[rev-vdW-DF2 on r2SCAN+rVV10 geometries] amorphous Al2O3 network, reaction Al-O + CH3OH → Al-OCH3 + H-O of one molecule with one Al-O bond, one representative bond, d(Al–O) = 1.77 Å, forming ∠Al–O–Al = 127° and 130°, attacked Al bound to 5 O, leaving O to 3 Al (remark: the same calculation in r2SCAN+rVV10 missed its lab check on reaction energies; a learned potential made the glass; other bonds change too; the search is unsure in glasses with a metal; the molecule splits at another bond first): overall reaction energy from the free gas molecule and guest-free glass to the product (negative if downhill) = 2.33 eV
[r2SCAN+rVV10] clean W(110), reaction Hf(NMe2)4 → C8H23HfN4* + H* (by C-H scission; Hf(NMe2)4 = tetrakis(dimethylamido)hafnium) at a full inhibitor layer of 1,2-ethanedithiol (bound by ethanedithiol → C2H4* + 2 S* + H2; 2.0 per nm²), in-plane cell area 1.48 nm² (remark: the inhibitors move aside, over an unknown barrier): transition-state C–H distance (reacting atoms) = 1.88 angstrom, transition-state H–W distance (reacting atoms) = 1.78 angstrom, transition-state C–W distance (reacting atoms) = 3.42 angstrom